* ZrMoSi (space group Pnma): DFT-LDA density of states within about 0.4 eV of the Fermi level 0.490 states/eV per atom
* 2H-NbS<sub>2</sub> (space group P6<sub>3</sub>/mmc), P on the S site (P<sub>S</sub>), 2.78% P-doped: TM (remark: doubtful: the cells may differ in a second way, such as a distortion that only some of them made, so their differences needn't come from the stated change) density of states within about 0.4 eV of the Fermi level 0.585 states/eV per atom
* Sr<sub>4</sub>Mg<sub>3</sub> (space group Cmmm): TM density of states within about 0.4 eV of the Fermi level 1.103 states/eV per atom
* Ti2TaSb (space group P42/mmc), neutral Ta-on-Sb antisite, 32-atom cell: DFT (PBEsol) density of states within about 0.4 eV of the Fermi level 1.196 states/eV per atom
* Sc2HfIr9 (space group P4/mmm), Cu substituting for Ir (site 1 of 4), 1 in 18: DFT (PBEsol) density of states within about 0.4 eV of the Fermi level 0.864 states/eV per atom
* Ti<sub>2</sub>Ge (space group P4/nmm): hybrid DFT (HSE06) density of states within about 0.4 eV of the Fermi level 0.653 states/eV per atom
* YRhAuAg (space group Pmmm), neutral Rh vacancy, 32-atom cell: hybrid DFT (HSE06) density of states within about 0.4 eV of the Fermi level 0.270 states/eV per atom
* Fe7Ir (space group I4/mmm), neutral Fe-on-Ir antisite, 32-atom cell: DFT (PBEsol) density of states within about 0.4 eV of the Fermi level 0.902 states/eV per atom, spin polarisation near the Fermi level 22.94 %, net spin moment of the cell 69.59 μB, largest spin moment on one atom 2.472 μB
* Hf<sub>5</sub>ZnSb<sub>3</sub> (space group P6<sub>3</sub>/mcm): DFT (PBEsol) density of states within about 0.4 eV of the Fermi level 0.468 states/eV per atom
* Pd<sub>2</sub>Cu<sub>13</sub> (space group P-1): r²SCAN+SOC density of states within about 0.4 eV of the Fermi level 0.302 states/eV per atom
* Ba2MgAl3Ge4 (space group C222), Pb substituting for Al (5-fold site), 1 in 9: SOGGA density of states within about 0.4 eV of the Fermi level 0.336 states/eV per atom
* Y<sub>2</sub>RhPd (space group P4/mmm), neutral vacant Pd site (Va<sub>Pd</sub>), 32-site supercell: rMS-RPBEl density of states within about 0.4 eV of the Fermi level 0.571 states/eV per atom